DFT results

[HSE06] Ti5Si3(0001)/Si(111) contact with Ge dopant atoms on interfacial Si sites, 1.95×10¹⁴ per cm² (remark: another sort of site lies lower; the contact is strongly strained; an idealized interface; the same calculation in r2SCAN failed its lab check): relative energy when substituting for Si in the bulk-like region of Si (main interface site = 0) = 0.11 eV, site energy when replacing a host atom in the third silicon atomic layer, with the main interface site taken as zero = 0.08 eV, E_rel (substitutional, Si atomic layer 2, main interface site = 0) = 0.00 eV, energy at an interstitial site in the interface with respect to the main interfacial site = -0.30 eV, substitutional impurity energy on the silicon site in the bulk region of Ti5Si3, referenced to the principal interface site = 0.15 eV
[r2SCAN] Cl interstitial at the interface between TiC(111) and 4H-SiC(000-1), 3.05×10¹⁴ per cm² (remark: a lone dopant may differ; an idealized interface; this method failed its lab check on Si and Ge): site energy of the impurity at an interstitial position inside 4H-SiC, measured from the main interface site = 4.32 eV, energy at an interstitial site in the interface with respect to the main interfacial site = 0.00 eV, ΔE (interstitial in TiC interior minus main interface site) = -0.01 eV
[HSE06] Al substituting for Si at the C49-TiSi2(131)/Si(111) interface, 1.3×10¹⁴ per cm² (remark: an idealized interface; the same calculation in r2SCAN failed its lab check): relative energy when substituting for Si in the bulk-like region of Si (main interface site = 0) = 1.45 eV, site energy when replacing a host atom in the third silicon atomic layer, with the main interface site taken as zero = 0.98 eV, dopant energy at an Si lattice site in layer 1 of C49-TiSi2, with the main interface site as zero = 0.00 eV, site energy of the impurity at a bulk Si lattice site in C49-TiSi2 with respect to the main interface site = 0.18 eV
[r2SCAN] substitutional As at the SiO2/Si(001) interface, Si site, rough interface model, 1.69×10¹⁴ per cm² (remark: another sort of site lies lower; a nearly equal site gives another shift; energies inside the oxide are probably several eV too high; an idealized interface; this method failed its lab check): substitutional impurity energy on the silicon site in the bulk region of SiO2, referenced to the principal interface site = 6.55 eV, substitutional impurity energy on the oxygen site in the bulk region of SiO2, referenced to the principal interface site = 1.13 eV
[HSE06] TiN(111)/GaN(10-10) interface with Zn substituted for Ga, 3.03×10¹⁴ per cm² (remark: a lone dopant may differ; an idealized interface; the same calculation in r2SCAN failed its lab check on Si and Ge): substitutional impurity energy on the gallium site in the bulk region of GaN, referenced to the principal interface site = 2.00 eV, energy difference (Ga site in the 3rd atomic plane of GaN minus main interface site) = 1.02 eV, relative energy when substituting for Ga in the first GaN atomic layer (main interface site = 0) = 0.00 eV
[r2SCAN] F in an interstitial site at the interface between TiSi(101) and the Si(001) substrate, 1.69×10¹⁴ per cm² (remark: another sort of site lies lower; an idealized interface; this method failed its lab check): interstitial site energy in the bulk-like region of Si, referenced to the main interfacial site = 1.35 eV, energy at an interstitial site in the interface with respect to the main interfacial site = 0.00 eV, substitutional impurity energy on the silicon site in the bulk region of TiSi, referenced to the principal interface site = 1.13 eV, ΔE (interstitial in TiSi interior minus main interface site) = 1.92 eV
[r2SCAN] Ga in place of Si at the interface of NiSi2(111) on Si(111), type A, 1.95×10¹⁴ per cm² (remark: an idealized interface; this method failed its lab check): energy difference (Si site in the 3rd atomic plane of NiSi2 minus main interface site) = 0.00 eV, substitutional impurity energy on the silicon site in the bulk region of NiSi2, referenced to the principal interface site = -0.45 eV
[r2SCAN] Ge in place of Si at the interface of Y3Si5(0001) on Si(111), 1.3×10¹⁴ per cm² (remark: an idealized interface; this method failed its lab check): E_rel (Si site, Y3Si5 atomic layer 2, main interface site = 0) = 0.01 eV, substitutional impurity energy on the silicon site in the bulk region of Y3Si5, referenced to the principal interface site = 0.01 eV
[r2SCAN] Mg replacing Al, Ga or In at the interface of In0.5Al0.5As grown on (001) In0.5Ga0.5As, 1.44×10¹⁴ per cm²: substitutional impurity energy on the indium site in the bulk region of In0.5Ga0.5As, referenced to the principal interface site = 0.08 eV, substitutional impurity energy on the gallium site in the bulk region of In0.5Ga0.5As, referenced to the principal interface site = -0.03 eV, energy change on moving the impurity from the main interface site to the gallium site in the eighth atomic layer of In0.5Ga0.5As = -0.03 eV, site energy w.r.t. the main interface site (substituting for In, 4th In0.5Ga0.5As atomic layer) = 0.11 eV, site energy w.r.t. the main interface site (substituting for Ga, 4th In0.5Ga0.5As atomic layer) = 0.00 eV, E_rel (Ga site, In0.5Ga0.5As atomic layer 2, main interface site = 0) = 0.00 eV
[r2SCAN] B_Si substitutional defect at the C54 TiSi2(111)/Si(001) interface, 1.12×10¹⁴ per cm² (remark: another sort of site lies lower; a lone dopant may differ; an idealized interface; this method failed its lab check): relative substitution energy, Si site, C54-TiSi2 bulk, vs. main interface site = 1.90 eV, ΔE of the interstitial in bulk C54 TiSi2, referenced to the main interface site = 1.01 eV
[HSE06] platinum substitution for cobalt at the type B interface between CoSi2(111) and Si(111), 1.95×10¹⁴ per cm² (remark: the contact is strongly strained; an idealized interface; the same calculation in r2SCAN failed its lab check): E_rel (Co site, CoSi2 atomic layer 2, main interface site = 0) = 0.00 eV, substitutional impurity energy on the cobalt site in the bulk region of CoSi2, referenced to the principal interface site = -0.50 eV
[HSE06] Cl as an interstitial at the interface of SiO2 on Si(001), model with a dimer, 1.69×10¹⁴ per cm² (remark: energies inside the insulator are largely the cost of charging the slab; a lone dopant may differ; an idealized interface; this method failed its lab check): interstitial site energy in the bulk-like region of Si, referenced to the main interfacial site = 2.79 eV, energy at an interstitial site in the interface with respect to the main interfacial site = 0.00 eV, relative defect energy of X_O in the interface, referred to the main interface site = -0.15 eV